r²SCAN run on Ba3Ca2Si2N6 (C2/c, #15), 300 K finished: lattice thermal conductivity along the a axis = 2.9 W/mK, κph ∥ b = 2.5 W/mK, c-axis lattice thermal conductivity = 2.5 W/mK
r²SCAN run on YSbO4 (P-1, #2) finished: Fröhlich coupling constant α for electrons = 1.91, polaronic binding energy of a conduction electron = 131 meV, effective mass of the electron polaron = 0.78 m0, average LO phonon energy = 67 meV
r2SCAN+rVV10 run on SrCa2P2 (P-3m1, #164), 600 K finished: phonon thermal conductivity = 2.3 W/mK, isotopically pure lattice thermal conductivity = 2.3 W/mK, lattice contribution to the thermal conductivity with 100 nm grains = 1.7 W/mK, lattice heat diffusivity = 1.6 mm²/s, constant-volume heat capacity = 1.44 MJ/(m³ K), heat-capacity-weighted anharmonic linewidth-to-frequency ratio in percent = 3.9
r²SCAN run on ordered ZnGe0.5Si0.5P2 (I-4, #82) finished: energy above hull (E_hull) = 0.0 meV atom⁻¹, E_coh = 3.48 eV/atom, density = 3.80 g cm⁻³
r²SCAN run on YRu2Ge2 (I4/mmm) finished: phonon energy at which the cumulative resistivity at 77 K reaches 50% of its total = 13 meV
r2SCAN+rVV10 run on BaCaZnP2 (Cmc21, #36), 600 K finished: frequency at 50% cumulative lattice thermal conductivity = 42 cm^-1, frequency at 90% cumulative lattice thermal conductivity = 122 cm^-1
r2SCAN with spin–orbit coupling run on CaAs2O6 (P-31m, #162), electron transport finished: maximum PF/τ at room temperature = 2.9 ×10¹⁰ W/(m K² s), maximum PF/τ at 600 K = 7.8 ×10¹⁰ W/(m K² s), maximum PF/τ at 900 K = 14 ×10¹⁰ W/(m K² s)
r2SCAN with spin–orbit coupling run on CsCl-type CsAu (Pm-3m) finished: intrinsic conductivity normalised by the relaxation time τ at 900 K = 0.0016 ×10¹⁸ per Ω m s
r²SCAN run on TmCuB5O10 (Ibam), at 600 K finished: κL along a in a single 100 nm grain = 1.4 W/mK, κL ∥ b (within one 100 nm grain) = 2.8 W/mK, c-axis lattice thermal conductivity of a single 100 nm grain = 5.2 W/mK
r2SCAN and r2SCAN+rVV10 run on Y3Au3Bi4 (I-43d, #220) finished: highest infrared-active longitudinal optical mode frequency = 151 cm^-1
r²SCAN run on Y2ScInS6 (R3, #146) (remark: signs depend on the cell's orientation) finished: ionic Pockels tensor component r33^ion = 2.13 pm/V, ionic Pockels tensor component r22^ion = -0.52 pm/V, ionic Pockels tensor component r11^ion = -0.57 pm/V, ionic Pockels tensor component r13^ion = -0.10 pm/V, ionic Pockels tensor component r41^ion = -0.31 pm/V, ionic Pockels tensor component r51^ion = 0.22 pm/V
r²SCAN run on Sr3Ga3SbSi2O14 (P321) finished: percent change in lattice parameter a per 1% change in volume = 0.39, % change in c per 1% change in cell volume = 0.23
r2SCAN with spin–orbit coupling run on La2ReO5 (I4/m, #87), p-type conduction (remark: The undoped crystal's own electrons and holes change the coefficient by 10 μV/K or more up to 10¹⁹ per cm³ at 900 K, and the second set's often at heavier doping and lower temperature too. Those values hang on the gap, and on giving electrons and holes the same relaxation time. r2SCAN usually makes a gap too narrow. HSE06 gives these bands a gap of 1.98 eV) finished: maximum PF/τ at room temperature = 14 ×10¹⁰ W/(m K² s), maximum PF/τ at 600 K = 17 ×10¹⁰ W/(m K² s), maximum PF/τ at 900 K = 18 ×10¹⁰ W/(m K² s)
r²SCAN run on MgCdO2 (R3m) finished: powder SHG coefficient = 18.7 pm/V, maximum second-order NLO coefficient d for co-polarized fundamental and SH waves = 26.7 pm/V, Miller coefficient = 0.701 pm/V
r²SCAN run on AgAlGeO4 (I-4) (remark: signs depend on the cell's orientation) finished: piezoelectric coefficient d14 = -6.9 pC/N, piezoelectric coefficient d15 = -4.9 pC/N, piezoelectric coefficient d31 = -5.8 pC/N, piezoelectric coefficient d36 = -7.1 pC/N
r2SCAN+U run on Sr3La2CoFe4O15 (R-3m, #166) (remark: has imaginary modes; without LO-TO splitting) finished: highest Γ-point phonon frequency = 629 cm^-1
r²SCAN run on PdTiO4 (Cmmm), at 600 K finished: median speed of the phonons responsible for heat conduction along the easiest heat-flow direction = 3.7 km/s, median phonon scattering time for heat-carrying modes in the direction of best heat conduction = 2.0 ps
r2SCAN with spin–orbit coupling run on ScPSe4 (P-1, #2), electron transport (remark: The undoped crystal's own electrons and holes change the coefficient by 10 μV/K or more up to 10¹⁸ per cm³ at 900 K, and the second set's often at heavier doping and lower temperature too. Those values hang on the gap, and on giving electrons and holes the same relaxation time. r2SCAN usually makes a gap too narrow. HSE06 gives these bands a gap of 1.72 eV) finished: thermopower at room temperature for a doping level of 1e+18 cm⁻³ = -538 μV K⁻¹, thermopower at room temperature for a doping level of 1e+19 cm⁻³ = -341 μV K⁻¹, thermopower at room temperature for a doping level of 1e+20 cm⁻³ = -153 μV K⁻¹, thermopower at room temperature for a doping level of 1e+21 cm⁻³ = -30 μV K⁻¹
HSE06 run on Sm3SbO7 (Cmcm, #63) finished: electronic dielectric constant = 3.86, refractive index (RI) = 1.96, Δn = 0.006, R (below Eg) = 0.106, αel = 18.0 Å³ per formula unit
r2SCAN+rVV10 run on K2TcI6 (P21/c) finished: vibrational Helmholtz free energy at 50 K = 14 meV atom⁻¹, vibrational Helmholtz free energy at 100 K = 4 meV atom⁻¹, vibrational Helmholtz free energy at 200 K = -31 meV atom⁻¹, vibrational Helmholtz free energy at 298 K = -78 meV atom⁻¹, vibrational Helmholtz free energy at 600 K = -268 meV atom⁻¹, vibrational Helmholtz free energy at 1000 K = -578 meV atom⁻¹
r2SCAN and r2SCAN+rVV10 run on Ca3AlSb3 (Pnma) finished: electronic dielectric constant = 10.3, ionic permittivity = 6.82, refractive index (RI) = 3.20, Δn = 0.111, R (below Eg) = 0.275, αel = 37.0 Å³ per formula unit
r2SCAN+rVV10 run on Ca4P2Te (Fd-3m), at 300 K finished: frequency at 50% cumulative lattice thermal conductivity = 42 cm^-1, frequency at 90% cumulative lattice thermal conductivity = 129 cm^-1
r2SCAN with spin–orbit coupling run on BaSr2As4 (Fdd2, #43) (remark: The undoped crystal's own electrons and holes change the coefficient by 10 μV/K or more up to 10¹⁸ per cm³ at 600 K and up to 10¹⁹ at 900 K, and the second set's often at heavier doping and lower temperature too. Those values, of which some even have their sign reversed, hang on the gap, and on giving electrons and holes the same relaxation time. r2SCAN usually makes a gap too narrow. HSE06 gives these bands a gap of 1.11 eV) finished: a-axis Seebeck coefficient αa (undoped, T = 600 K) = -519 μV K⁻¹, a-axis Seebeck coefficient αa (undoped, T = 900 K) = -365 μV K⁻¹, thermoelectric power of the undoped crystal parallel to the b axis at 600 K = -460 μV K⁻¹, thermoelectric power of the undoped crystal parallel to the b axis at 900 K = -373 μV K⁻¹, intrinsic Scc(600 K) = -169 μV K⁻¹, intrinsic Scc(900 K) = -225 μV K⁻¹
r2SCAN with spin–orbit coupling run on NaBaSbS3 (P21/c, #14), p-type conduction finished: maximum PF/τ at room temperature = 4.6 ×10¹⁰ W/(m K² s), maximum PF/τ at 600 K = 9.1 ×10¹⁰ W/(m K² s), maximum PF/τ at 900 K = 11 ×10¹⁰ W/(m K² s)